First-principles data

Q: What does r²SCAN give for TiNiCo2 (P4/mmm, tetragonal) (remark: doubtful)?
A: The density of electronic states g(E) within roughly 0.2 eV on either side of the Fermi level is 0.519 states/eV per atom, the average Fermi velocity is 3.119 10⁵ m/s, the spin polarization ratio near the Fermi energy is -86.71 % and the highest spin moment of any atom is 1.330 μ_B.

Q: What does PBEsol give for La2YLi3O6 (C2/m, monoclinic)?
A: The me* is 0.53 m₀.

Task: estimate the r²SCAN+rVV10 result for C4Cl3CoO4Ge (R3) (at 0.5 GPa).
Answer: cell volume per atom 17.9 Å³ per atom

Task: estimate the MACE-MPA-0 (machine-learned potential) result for Co5Ni2Si2Ge2 (P3m1) (-1% uniaxial strain along [11-20]).
Answer: cell volume per atom 11.8 Å³ per atom